Computed values

| Compound | Symmetry | Case | Theory | Remark | Result |
|---|---|---|---|---|---|
| Ge(100)-(2×1)-H with singly H-terminated dimer atoms | - | reaction Ge-H* + Ti(NMe2)4 → Ge-NMe2* + TiH(NMe2)3 (ligand's swap with surface hydrogen), 1.28 nm² simulation cell | rev-vdW-DF2//r2SCAN+rVV10 | not checked against measurements | adsorption energy before reaction (negative if bound) -0.58 eV; energy change on going from the separated reactants to the separated products 0.84 eV; energy change from separated reactants to products still adsorbed on the surface 0.26 eV; energy of desorption of the gaseous product 0.58 eV |
| wurtzite zinc oxide | P63mc | Al_Zn-Cu_Zn, charge +1, spin 1/2, about Cs symmetry, nucleus: Zn with 4 O at 1.97 to 1.99 Å, 3.18 Å from the atom with the most spin, mean of 2 alike | PBEsol on HSE06 geometries | - | quadrupole coupling constant of ⁶⁷Zn -3.37 MHz; Voronoi spin population of the atom 0.003 electrons |
| pristine (010) facet of Pnma NiSi (smallest lattice constant b) | - | surface Si atom (bonded to 4 Ni and Si, and to I of the adsorbate; level with the adsorbate-free surface's top heavy atom) beside intact adsorbed SiI4, coverage 0.89 × 10¹⁴ cm⁻² | PBEsol ΔSCF on r2SCAN+rVV10 geometries | its lab check passed, but had no case like this; the thin slab distorts; the surface is metastable, as it has a lower form; partly dissociated, with a bond stretched by over 18%; at best metastable, as a reacted form is lower | binding energy of the Si 2p3/2 photoemission line (zero at the Fermi level, calibrated using one measured line) 99.94 eV; binding energy offset of the silicon 2p3/2 photoemission peak from the substrate's own peak 0.17 eV |
| Ru(0001) (clean surface) | - | C atom (in C14H18Ru; bonded to 2 H and 2 C; one of 2 alike) of reacted Ru(EtCp)2 (rearranged), coverage 0.99 × 10¹⁴ cm⁻² | PBEsol ΔSCF on r2SCAN+rVV10 geometries | its lab check passed, but had no case like this; other products may be lower; the hole is probably overscreened in this small cell; a charge-transfer final state, so the main line may lie higher | binding energy of the C 1s photoemission line (zero at the Fermi level, calibrated using one measured line) 285.56 eV |
| monoclinic HfO2 | P21/c | Nb on Hf's site, charge 0, spin 1/2, about C1 symmetry, nucleus: Nb with 7 O at 2.00 to 2.26 Å, part of the defect and with the most spin | DD-PBE0 on HSE06 geometries | transition-metal guests' couplings missed their lab check; the orbital term is left out, and may be large | anisotropic hyperfine constant b of ⁹³Nb (A∥ = a + 2b) 111 MHz |
| InGaZnO4 (amorphous, low density, 5.24 g/cm³) | - | O atom (neighbours Ga at 1.83 Å (which has 4 O), In at 2.15 Å (5 O), In at 2.18 Å (5 O)), defect-free, melt-quenched sample 5, broadened by 1 eV, energy scale aligned to the experimental peak of ZnO | r2SCAN with a full core hole | not checked against measurements; a learned potential made the glass | O K-edge absorption cross section at the 1st of 2 peaks 1.25 Mb; absolute height of the 2nd of 2 peaks in the oxygen K-edge absorption spectrum 0.62 Mb |
| freestanding 3-cation-layer (001) slab cleaved from bulk C2/m β-Ga2O3 | - | hkl relative to a 12.2 Å × 3.0 Å × 5.8 Å cell, unpassivated | r2SCAN on r2SCAN+rVV10 geometries | not checked against measurements; it may have no barrier to the lower form; only metastable | magnitude of the vacuum-level offset between the two faces 0.39 eV |
| uncovered GaSb (110) crystal face | - | etch step *Ga + *SbH2 + HCl(g) → *Ga-Cl + SbH3(g) (HCl turning SbH2 into SbH3; once the site has reacted with 2 HCl), lateral cell size: 1.58 nm² | rev-vdW-DF2//r2SCAN+rVV10 | not checked against measurements; a higher saddle may lie on the way; the saddle covers only a later part of the step | reaction barrier measured from the adsorbed initial state 0.61 eV; ΔE‡ measured from the separated reactants 0.22 eV |
| bare (100)-oriented ZrN surface | - | ordered monolayer of the thiol C4H10S (R-SH → RS* + ½ H2, R = butyl), grafting density 4.77 molecules/nm², 1 per simulation cell | BEEF-vdW on rev-vdW-DF2 geometries | not checked against measurements | grafting energy per molecule from the vapour onto the ungrafted surface (favourable when negative) -1.86 eV; φ (uncoated substrate) 2.72 eV |
| amorphous oxide of In and Zn in the atomic ratio 2:1 | - | O atom (bonded to 3 In; 3.92 Å from the defect) at interstitial H (charge +1; as a hydroxyl; nearest metals In at 2.6 Å, In at 2.6 Å, In at 2.9 Å, In at 3.4 Å and In at 3.5 Å) | DFT (r2SCAN) | not checked against measurements; a learned potential made the glass; without the cell's charged background, about 0.2 eV higher per unit of positive charge; with the core hole its sign may differ | initial-state O 1s core-level binding energy shift relative to the O average in the defect-free film -0.20 eV; ΔE_B(O 1s, initial state) with respect to the same site in the defect-free cell 0.00 eV |
| α-cristobalite SiO2(101) with a single-silanol density of 4.9 nm⁻² | - | band of the antisymmetric Mo-Cl stretch of Cl bonded to Mo (the higher in wavenumber of 2 such; one mode per cell) at the reacting site after the step O-MoCl4* + SiH4 → O-MoHCl3* + SiH3Cl (earlier: MoCl5 binds at O-H and loses Cl as HCl), slab model with a cell area of 1.6 nm² | DFT-PBEsol | the product may have lower forms | average length of the stretching bonds 2.263 angstrom |
| cubic boron phosphide | - | Pd_i center | r2SCAN with HSE06 band edges | a lower state may be missing | no-phonon line energy for electron trapping by the defect in charge state +1 1.59 eV |
| NiAl(110) bearing 4.3 Br per nm² on the terrace | - | etch step *NiBr + *Br → NiBr2(g) (the Ni is an adatom, and takes Br from the terrace), in-plane supercell area: 0.92 nm2 | transition-state theory on rev-vdW-DF2//r2SCAN+rVV10 | not checked against measurements; a structure isn't fully relaxed; the products lie above the transition state | log10 of the rate coefficient for barrier crossing in s⁻¹ at 25 °C 10.1; log10 of the rate coefficient for barrier crossing in s⁻¹ at 250 °C 11.1; log10 of the rate coefficient for barrier crossing in s⁻¹ at 600 °C 11.6 |
| O-vacancy defect near the interface of an amorphous ZrO2 film on amorphous Al2O3 | - | 5.4 Å into the amorphous ZrO2 from interface 1, total charge 0, reaction: the O vacancy + H2 → 2 H on its cations | hybrid DFT (HSE06) | one path at one site in one model; the H2 is bound to the site; a doubtful saddle; no saddle lies above both ends; more than one step, with one saddle converged; not checked against measurements | energy of the transition state with respect to the neutral site plus free H2 0.13 eV |
| m-zirconia | - | Pt_Zr center, charge +1, spin 1/2, about C1 symmetry, nucleus: Zr with 7 O at 2.04 to 2.34 Å, 2.34 Å from the atom with the most spin | DD-PBE0 on HSE06 geometries | hardly checked against measurements for such a metal; the isotropic part is numerically unsure by about 3 MHz; the isotropic part lacks core polarization | isotropic component of the ⁹¹Zr hyperfine tensor 5.11 MHz |
| V_O–H complex near the Si(001)/Si4O5N2 interface | - | distance from interface 1 into the amorphous Si4O5N2: 4.7 Å | hybrid DFT (HSE06) | one site in one model; not checked against measurements | passivation reaction energy referenced to molecular H2 (E_F at Si mid-gap, negative = exothermic) -0.80 eV |
| F diffusion toward the bulk at the Mo(100) surface | - | 1.3 F atoms/nm², from the lowest-energy site within 2.15 Å below the surface to the lowest-energy site at a depth of 2.15–4.3 Å | RPBE on rescaled rev-vdW-DF2 geometries | not checked against measurements | overall classical barrier height (ZPE excluded) 0.75 eV |
| perovskite (BaZrO3)_8 cell with La occupying 1 and Li occupying 1 of the Ba positions | - | lowest-energy configuration found, zero stress, space group Pm, pseudocubic axes a ≤ b ≤ c, single-domain response at 0 K and constant strain | DFT (LDA) | the same calculation in r2SCAN+rVV10 missed its lab check; the cell is polar, so this may be a frozen ferroelectric's response | minimum principal static relative permittivity 39.7; intermediate principal static dielectric constant 47.8; largest principal zero-frequency dielectric constant 61.0 |
| amorphous oxide of In and Ga in the atomic ratio 1:1 | - | O atom (bonded to 1 In and 2 Ga; 3.70 Å from the defect) at two interstitial H from a split H2 (charge 0; as one H on metal and a hydroxyl; the metals nearest to either H are In at 1.8 Å, Ga at 2.3 Å, In at 2.7 Å, In at 2.7 Å and In at 2.8 Å) | DFT (r2SCAN) | such values missed their lab check; a learned potential made the glass; the sign means little, as η is near 1 | C_Q(¹⁷O) 4.47 MHz; asymmetry η_Q of the quadrupole coupling tensor 0.95 |
| beta-silicon carbide | - | C_Si-V_Si, 3C polytype, charge -1, spin 3/2, about Cs symmetry, nucleus: Si with 4 C at 1.83 to 1.91 Å, 5.13 Å from the atom with the most spin | DD-PBE0 on HSE06 geometries | - | Voronoi spin population of the atom 0.007 electrons |
| CH2CHNCH2 adsorbed on the Al-terminated Ni2Al3(10-11) surface | - | - | rev-vdW-DF2 | - | ΔE_ZPE upon adsorption 0.06 eV; q_ads (Bader) -1.59 e; adsorption-induced work function change at a coverage of one adsorbate per 1.21 nm² -0.17 eV; highest harmonic wavenumber of the adsorbate 3054 cm^-1 |
| (0001)-oriented β-Si3N4 with 6.0 OH and 6.0 NH surface species per nm² | - | band of the bend of NH bonded to two Si (mixed with the torsion of OH bonded to Si; the lower in wavenumber of 2 such; 2 modes per cell) at the reacting site before the step O-H* + HfCl4 → O-HfCl3* + HCl, slab model with a cell area of 1.5 nm² | HSE06-D3(BJ) | not checked against measurements | IR intensity per cell from the dynamic dipole normal to the surface 4.4 km/mol |
| wurtzite aluminum nitride | P63mc | Mg_Al-Zr_Al, charge +1, spin 1/2, about Cs symmetry, nucleus: Zr with 5 N at 2.03 to 2.91 Å, part of the defect, 5.03 Å from the atom with the most spin | DD-PBE0 on HSE06 geometries | - | C_Q(⁹¹Zr) -15.3 MHz; Voronoi spin population of the atom 0.002 electrons |
| amorphous oxide of In and Zn in the atomic ratio 1:5 | - | O atom (neighbours Zn at 1.81 Å (which has 3 O), Zn at 1.91 Å (4 O), Zn at 1.95 Å (4 O); 3.3 Å from the defect) at an O vacancy with one H 2.0 Å away (charge 0; as H on metal; the missing O was bonded to 4 Zn; the metals nearest to the vacant site are Zn at 1.9 Å, Zn at 1.9 Å, Zn at 2.3 Å, Zn at 2.4 Å and Zn at 3.4 Å) | HSE06 on r2SCAN geometries | not checked against measurements; a learned potential made the glass; it may ionize in a larger cell; this form is never the stable one in HSE06 | ¹⁷O isotropic hyperfine coupling constant -21.5 MHz; smallest-magnitude principal value of the ¹⁷O hyperfine tensor -16.6 MHz; intermediate-magnitude principal value of the ¹⁷O hyperfine tensor -16.8 MHz; ¹⁷O HFC tensor principal value of greatest magnitude -31.0 MHz |